Calculated properties

Y2HfTiO7 [C2/m], C2/m order with 100% unlike pairs | r2SCAN (remark: doubtful: it includes the strain energy of another functional's geometry) | formation energy from the elements -3.68 eV per atom